LiMoO6V [P2/m] was studied in r²SCAN, where its average volume per atom equals 12 Å^3/atom.

Al23GdO48Si5Ti [Pm] was studied in r²SCAN, where its average volume per atom equals 10 Å^3/atom.

Within r²SCAN, an AgAu2Zn2(11-2) slab [C2/m] is found to have a r²SCAN adsorption energy of CO of -0.31 eV, a r²SCAN adsorption energy of C of 3.95 eV and an atomic carbon adsorption energy minus CO adsorption energy from the r²SCAN meta-GGA of 4.26 eV.

Fe3Co4Al [Im-3m] was studied in r²SCAN, where its theoretical energy gap equals 0.0 eV.

ordered CaHg0.5Cd0.5Mo2O8 [P-4] was studied in r2SCAN+rVV10, where its average volume per atom equals 13 Å^3/atom.

AsNaPtS2 [P2_1] was studied in HSE06, where its theoretical energy gap equals 2.5 eV.

a CsN2O2Sc3(001) slab [P2_1/m] was studied in r2SCAN+rVV10, where its surface energy γ equals 0.1 J m-2.

Al2LiSbTe2 [Cmc2_1] was studied in r2SCAN+rVV10, where its formation energy from the elements equals -0.6 eV atom⁻¹.

Within r²SCAN, AlBa4CuPt3Si3 [R3] is found to have an average volume per atom of 25 Å^3/atom.

Within r²SCAN, an As2Cs3Er(100) slab [Pccm] is found to have a surface energy γ of 0.2 J m-2.

CeLa2O10Ti2Y [Pm] was studied in HSE06, where its theoretical energy gap equals 2.8 eV.

The (001) surface of Zn10PdO12 [C2/m] was studied in r²SCAN, where its ionization potential equals 5.6 eV.